Computed values

With HISS, we obtain for Ru₂AlCu (space group R3̄m) (in the Ru₂NiCu lattice) a calculated bandgap of 0.00 eV.
With DFT-PBEsol, we obtain for MgHgSnPbP4 (space group I-4) (remark: doubtful: the gap is so narrow that the bands may be crossed or inverted) a calculated bandgap of 0.05 eV.